First-principles data

Tl2TeS3 [Pnma] | r2SCAN+rVV10 | mean Tl on-site force constant 28 N/m | mean Te on-site force constant 184 N/m | mean S on-site force constant 80 N/m